First-principles data

- TiMo2S3Se3 (Cm), sheet, 2 layers: rVV10 cleaving energy 0.5 J/m2